At the SevenNet-0 (machine-learned potential) level, trigonal CaMgCd$_2$Al$_2$ intermetallic (P-3m1, no. 164) shows a K$_0$ of 47 GPa.

According to DFT-LDA, cubic manganese germanide (Mn$_3$Ge) (Pm-3m, no. 221) has a density of electronic states g(E) within roughly 0.2 eV on either side of the Fermi level of 1.188 states/eV per atom, a mean Fermi speed of 1.862 10⁵ m/s, a spin polarization ratio near the Fermi energy of 66.61 % and a maximum local spin moment of 1.551 μB. As measured, Mn3Ge (hexagonal, P63/mmc) has an ordered moment of 2 μB (for Mn, neutron diffraction).

At the DFT (PBEsol) level, a sheet of NbWTe4 (+2% uniaxial strain in its plane, at right angles to a shortest lattice vector) shows a density of electronic states g(E) within roughly 0.2 eV on either side of the Fermi level of 0.718 states/eV per atom, a strain energy per atom of 3.448 meV/atom and an in-plane uniaxial stress (+ tensile, − compressive) of 1.500 N/m.

At the HSE06 hybrid DFT level, trigonal lithium rhodium selenide (LiRhSe$_2$) (P-3m1, no. 164) (under an applied pressure of 16 GPa) shows a computed minimum direct band gap of 1.376 eV.

According to HSE06 hybrid DFT, tetragonal Pb$_3$SnSe$_2$Te$_2$ (P4mm, no. 99) has a computed VBM–CBM gap of 0.68 eV.

According to vdW-DF-C09, rhombohedral Ca$_2$Co$_3$Au intermetallic (R-3m, no. 166) (remark: doubtful: it includes the strain energy of another functional's geometry) has an E$_{form}$ of -0.09 eV atom⁻¹.

At the DFT (PBEsol) level, rhombohedral Fe$_2$Co$_2$In intermetallic (R-3m, no. 166) shows a K$_0$ of 176 GPa.

At the PET-OMat-S (machine-learned potential) level, monoclinic Hf$_2$TiPd$_2$Ni$_2$Sb$_4$ (Pm, no. 6) shows an E$_{form}$ of -0.52 eV atom⁻¹.